Computed values

non-crystalline Al-B-Si-O (cation ratio Al:B:Si = 59:36:5) by r²SCAN with HSE06's shift (remark: a learned potential made the glass) => calculated optical band gap (Tauc) 6.562 eV, refractive index at 633 nm 1.606